DFT results

We ran HSE06 hybrid DFT on Ir on Zn's site in ZnInGaO4 (R3m) (ordered model, charge +3) (remark: its small supercell probably lowers the symmetry) and found that its Ir self-force constant along the softest principal axis is 35.5 eV/Å², its on-site force constant of Ir along the intermediate principal axis is 54.4 eV/Å² and its maximum principal value of the onsite force-constant tensor Φii of the iridium atom is 54.5 eV/Å².